Simulation summary

| Compound | Space group | System | Method | Remark | Result |
|---|---|---|---|---|---|
| gaseous BH(NEtMe)⁺ | - | singlet, cation of: (ethylmethylamido)hydridoboron | ωB97X-D3(BJ) | - | zero-point energy EZP 3.359 eV |
| InGaZnO4 | P2/m, No. 10 | tin-on-indium substitution next to the zinc vacancy, Ga and Zn ordered in rows, charge 0, spin 1/2, on the In site with 6 O at a mean 2.19 Å, about C1 symmetry, nucleus: Zn with 4 O at 1.97 to 1.99 Å, 1.99 Å from the atom with the most spin | r2SCAN on HSE06 geometries | this charge is never the stable one | CQ(⁶⁷Zn) 10.5 MHz; net spin within the atom's Voronoi cell 0.006 electrons |
| zinc-blende InP | F-43m | Si on P's site | DD-RSH-CAM | a charge may not be stable; this method missed its lab check on levels | zero-phonon line for electron capture in charge state 0 1.06 eV; relaxation energy E_rel (electron capture, initial charge 0) 0.17 eV; mean energy of the phonons coupled to electron capture by a center of charge 0 29 meV; lower bound on the HR factor for electron capture at charge 0 5.9; classical activation energy for non-radiative electron capture by a centre of charge 0 1.17 eV; vertical emission energy for radiative electron capture by the 0 state 0.89 eV |
| the aqueous cleavage of the Si-N bond of Si(OH)2-NH in the ring Si(OH)2NH(SiH2NH)3 (a cluster model of silicon nitride) by F⁻ | - | 3 further explicit waters, etchant at 1 mol/L, associative path | ωB97M-V/C-PCM//B3LYP-D4 | this method missed its lab check; ωB97M-V's Si-N barriers are far below those from measured etch rates | Gibbs energy of activation at 25 °C taken as the largest increase from the reactants or any preceding minimum 70.9 kJ mol⁻¹; log₁₀(k_TST/s⁻¹) per bond (25 °C, [etchant] = 1 M) 0.4 |
| surface reaction AlH(CH3)2I_ads → AlH(CH3)I_ads + CH3_ads on Al3Ti(110), Al termination | - | - | harmonic transition-state theory on rev-vdW-DF2 | this method missed its lab check on barriers; only an estimate, as no saddle converged | common logarithm of the rate constant of the back reaction in s⁻¹ per site, at 300 °C and unit coverages 10.0 |
| first transition state in the aqueous cleavage of the Ga-P bond of Ga(OH)2(H2O)-PH2 (a cluster model of GaP) by acid hydrolysis with H3O⁺ | - | 6 further explicit waters, etchant at 1 mol/L, hydrolysis; at this point: 2 H transfers | ωB97M-V/SMD//B3LYP-D4 | - | WBI of the Ga–P bond to the leaving group 0.82; intrinsic atomic orbital (IAO) charge on the Ga center 1.18 e; charge of the departing P atom in the intrinsic atomic orbital basis 0.05 e |
| the reaction H2* → 2 H* on Ir(111) precovered with 5.8 CO per nm² | - | 1.03 nm² cell | rev-vdW-DF2 | this method missed its lab check on clean surfaces' barriers; the saddle is mainly another motion than the bond's breaking | activation barrier relative to the adsorbed reactant 0.13 eV; reverse activation energy relative to the separately adsorbed products 0.88 eV; TS energy vs. gas-phase reactant 0.05 eV |
| elementary step CNC(CH2)NC* → CH2CNC* + CN* on Ru(0001) at an O precoverage of 9.8 nm⁻² | - | 1.02 nm² cell | rev-vdW-DF2 | - | C-N separation at the saddle point for the dissociating bond 2.31 Å; rigid-slab imaginary frequency at the first-order saddle point, given as a positive number 204 cm^-1; q_ads(TS), net Bader charge -0.54 e; ZPE difference between transition state and initial state -0.10 eV |
| gas-phase reaction ZrCl2(OH)2 → ZrCl(OH)2 + Cl | - | - | PBE0-D3(BJ) | not checked against measurements | BDE at 298 K 486.4 kJ mol⁻¹; reaction entropy ΔSr (298 K, 1 bar) 130 J/(mol K) |
| polar orthorhombic Hf0.5Zr0.5O2 (space group 29) with cation-site Ca at 6.25% and compensating O vacancies on 3.12% of the O sublattice | - | stress-free, one quasi-random Hf15Zr15Ca2O62 cell | DFT (PBEsol) | not checked against measurements | tr(ε∞)/3 5.17 |
| lone aluminum adatom on suspended monolayer 1H-WSe2 with a tungsten monovacancy | - | - | r2SCAN+rVV10 | this method missed its lab check | Eb at the lowest-energy site, relative to the free atom (positive = bound) 6.91 eV; energy change on moving one Al atom from the bulk to its most stable site -3.17 eV; energy at the most stable site relative to an adatom on the pristine sheet -5.95 eV |
| an adlayer of NbCp on Si-terminated NbSi2(10-12) | - | 1.53 nm² cell | optB88-vdW//rev-vdW-DF2 | not checked against measurements; the surface itself rearranges | average formation energy per adsorbate with respect to solid Nb, CH4 gas and H2 gas, 2.0 adsorbates/nm² 3.47 eV; average formation energy per adsorbate with respect to solid Nb, CH4 gas and H2 gas, 2.6 adsorbates/nm² 3.55 eV; average formation energy per adsorbate with respect to solid Nb, CH4 gas and H2 gas, 4.6 adsorbates/nm² 4.63 eV |
| vacant Ge site near the interface between a pseudomorphic Si0.75Ge0.25 layer and its Si(001) substrate | - | 2.1 Å into the Si0.75Ge0.25 from interface 1, at a site bonded to 4 Si | r2SCAN meta-GGA | one site in one model; one charge is only metastable; a nearby site is lower; a lower state of another sort isn't counted; the same calculation in HSE06 missed its lab check | +2/+1 CTL relative to the Si0.75Ge0.25 VBM -0.27 eV; +1/0 CTL relative to the Si0.75Ge0.25 VBM -0.21 eV |
| amorphous Si3N4 with 4.3 NH2 and 4.3 NH per nm² | - | dichlorobis(cyclopentadienyl)hafnium adsorbed on a full inhibitor layer of acetic acid (bound by AcOH + NH2* → C2H3O2* + NH3; 4.3 per nm²), less one molecule per cell,, 1.16 nm² cell, gas at 10 Pa | transition-state theory on optB88-vdW//r2SCAN+rVV10 | not checked against measurements; one patch of a glass that a learned potential made; the slab has a lower form; with estimated vibrations | log10 of the equilibrium site occupancy (fraction of sites) by the intact molecule at 250 °C, neglecting reactions -2.6 |
| Cu | Fm-3m, No. 225 | solute element W at the (111)-oriented free surface, unreconstructed, with the B step (close-packed, with a triangular microfacet), on the vicinal (332) surface with terraces 11.7 Å wide, one W per 7.6 Å of step, with W in place of a step-edge Cu atom | RPBE on rescaled PBEsol geometries | - | W site moment, m(W) 1.6 Bohr magnetons |
| monoclinic HfO2 | P21/c | Cu on Hf's site | r2SCAN with HSE06 band edges | less sure for a partly filled d or f shell; the host's gap may be too narrow; this method missed its lab check | (2−/3−) level relative to the valence band maximum 4.06 eV; (2−/3−) level's depth below the conduction band minimum 1.62 eV |
| m-ZrO2 | - | rhenium-on-zirconium substitution, net spin 3 μB at charge 0 and 2 μB at charge -1 | HISS | such values missed their lab check | vertical absorption energy for exciting an electron from the defect at charge -1 to the conduction band 1.80 eV |
| loss of one H atom from adsorbed COH to the surface, forming CO* and H*, on Si-terminated Mo3Si(110) | - | - | rev-vdW-DF2 | - | O-H separation at the saddle point for the dissociating bond 1.14 Å; rigid-slab imaginary frequency at the first-order saddle point, given as a positive number 737 cm^-1; q_ads(TS), net Bader charge -0.39 e; ZPE difference between transition state and initial state -0.15 eV |
| gaseous FeOBr2 | - | name: dibromooxoiron | r2SCAN-D4//ωB97X-D3(BJ) | - | electronic energy of the triplet state with respect to the quintet state 0.11 eV |
| polar orthorhombic (Pca21) Hf0.5Zr0.5O2 with Ce on 6.25% of the cation sites | - | (111) film at -1% biaxial strain, one quasi-random Hf15Zr15Ce2O64 cell | r2SCAN+rVV10 | - | effective coordination of O atoms 3.4; mean bond distance of O to its bonded neighbours 2.139 Å |
| free-standing (-111) slab of monoclinic (P21/c) Hf0.5Zr0.5O2 with 8 cation layers | - | Hf and Zr in alternate planes, in-plane lattice relaxed, with areas as cut, bare | r2SCAN on r2SCAN+rVV10 geometries | not checked against measurements | surface energy (mean of both faces) 1.19 J/m²; energy difference E − Em (m: bulk monoclinic P21/c phase) 204.2 meV per cation; absolute electrostatic potential energy difference between the vacuum regions on either side of the slab 0.05 eV |
| c-Si | - | interstitial gold, net spin 1 μB at charge 0 and 0 μB at charge -1, in a metastable form at charge -1 | DD-r2SCAN | one charge is never the lowest (negative U) | (0/−) level relative to the valence band maximum 1.07 eV; (0/−) level's depth below the conduction band minimum 0.08 eV |
| electron-attachment-induced fragmentation of vapor-phase C2H5Br into C2H5⁻ and neutral Br | - | parent molecule: bromoethane | CCSD(T)//ωB97X-D3(BJ) | not checked against measurements | thermodynamic threshold energy at 0 K 3.16 eV |
| bare TiN(100) | - | reaction [C4H7O]* + Ru(tmm)(CO)3 → [C4H7O]Ru(tmm)(CO)2* + CO (Ru(tmm)(CO)3 = tricarbonyl(trimethylenemethane)ruthenium) at a full inhibitor layer of butanal (bound by butanal → C4H7O* + ½ H2; 5.6 per nm²), 1.78 nm² cell | rev-vdW-DF2//r2SCAN+rVV10 | not checked against measurements; an unconfirmed saddle | apparent activation energy relative to the separated reactants 2.76 eV |
| zircon-type HfSiO4 | - | oxygen vacancy next to the oxygen vacancy, in its lowest form at each charge | HSE06 hybrid DFT | not checked against measurements | relaxation volume in charge state +1 with the Fermi level at the valence band maximum -3.0 Å^3; charge-state +1 relaxation volume, Fermi level pinned to the conduction band edge 1.0 Å^3 |
| a-InZnO (In:Zn = 5:1) | - | Zn atom (neighbours O at 1.98, 1.99, 2.09, 2.10 and 2.11 Å; nearest metal Zn at 2.86 Å; 4.25 Å from the defect) at an O vacancy holding two H (charge +1; as two H on metals; the missing O was bonded to 3 In; nearest metals In at 2.1 Å, In at 2.1 Å, In at 2.2 Å, Zn at 3.3 Å and Zn at 3.4 Å) | LAK on r2SCAN geometries | a learned potential made the glass; the structure isn't a minimum in HSE06; the isotropic part lacks core polarization; this form is never the stable one in HSE06 | isotropic HFCC of ⁶⁷Zn -23.1 MHz; smallest-magnitude ⁶⁷Zn A-tensor principal component -18.4 MHz; intermediate-magnitude principal value of the ⁶⁷Zn hyperfine tensor -20.0 MHz; principal ⁶⁷Zn hyperfine coupling constant of largest magnitude -30.8 MHz |
| a-SiCN:H with 39 at.% H (modeled as Si36N22C28H54) | - | one NO molecule, at one cell's lowest site, centred 2.76 Å from the nearest atom of the undisturbed glass, closest contact N to H 2.49 Å | r2SCAN on r2SCAN+rVV10 geometries | not checked against measurements; the glass is a bond-switching model; the search can miss sites where the gas takes an electron or reacts | binding energy of the dissolved species in the host (free gas as zero, negative if bound) -0.19 eV |
| bcc Li | - | - | RPBE | not checked against measurements | (ħω_p)² 44.3 eV² |
| wurtzite AlN co-doped with B (12.5% of cation sites) and Y (12.5% of cation sites) | - | stress-free, one quasi-random Al36B6Y6N48 cell, single domain | HSE06 hybrid DFT | not checked against measurements | piezoelectric constant e33 1.66 C/m2; piezoelectric constant e31 -0.63 C/m2; piezoelectric constant e15 -0.43 C/m2; e31,f -1.36 C/m2 |
| hydroxylated α-Al2O3(0001), with 15.3 bridging OH per nm² | - | surface O atom (bonded to H and 2 Al, and to Zr of the adsorbate; donating 2 H bonds to O; 0.1 Å above the adsorbate-free surface's top heavy atom; one of 2 alike) beside the adsorbed product of the step O-H* + ZrCp(NMe2)3 → O-Zr(C5H5)(NMe2)2* + HNMe2, coverage 0.73 per nm² | r2SCAN on r2SCAN+rVV10 geometries | the product may have lower forms | initial-state Bader charge of O (no core hole) -1.50 e; net Bader charge of the core-ionized oxygen atom, core-hole charge included -0.93 e; range (max − min) of O 1s shifts over like atoms in the initial-state approximation 0.10 eV |
| loss of one H atom from adsorbed CHC to the surface, forming C2* and H*, on Si-terminated NiSi2(111) | - | - | RPBE//rev-vdW-DF2 | - | activation barrier relative to the adsorbed reactant 1.37 eV |
| a-InZnO (In:Zn = 1:5) | - | O atom (neighbours Zn at 1.97 Å (which has 4 O), Zn at 1.98 Å (5 O), Zn at 2.07 Å (4 O), In at 2.16 Å (5 O); 2.86 Å from the defect) at an O vacancy (charge +2; the missing O was bonded to 2 In and 2 Zn; nearest metals In at 1.8 Å, Zn at 2.2 Å, Zn at 2.5 Å, In at 2.9 Å and Zn at 3.2 Å) | r2SCAN ΔSCF | not checked against measurements; a learned potential made the glass; without the cell's charged background, about 0.2 eV higher per unit of positive charge | O 1s chemical shift in binding energy, referenced to the average of all O sites in the defect-free film -0.21 eV |